crystal	symmetry	functional	result
Zr3TeSe3S2	R3	PBEsol	mass density 5.133 g/cm3; average distance from each atom to its closest neighbor 2.624 angstrom; cell parameter a 6.450 angstrom; lattice constant c 18.92 angstrom; mean distance between the zirconium site and the 6 closest atoms 2.670 angstrom
WGdO4Br	P-1	PBE+U	cell parameter a 7.105 angstrom; unit-cell edge length b 7.456 angstrom; lattice constant c 11.14 angstrom